DFT results

(cyclopentadienyl)tris(dimethylamido)hafnium adsorbed on alpha-cristobalite SiO2(101) with 4.9 surface hydroxyls per nm² present as single silanols (1.63 nm² cell) was studied in transition-state theory on optB88-vdW//r2SCAN+rVV10 (remark: not checked against measurements), where its Arrhenius activation energy of molecular desorption at 250 °C equals 1.20 eV, its log10[k_des,mol (s⁻¹)] at 150 °C equals 5.4, its log10[k_des,mol (s⁻¹)] at 250 °C equals 8.2, its log10[k_des,mol (s⁻¹)] at 350 °C equals 10.0 and its log10[k_des,mol (s⁻¹)] at 450 °C equals 11.3.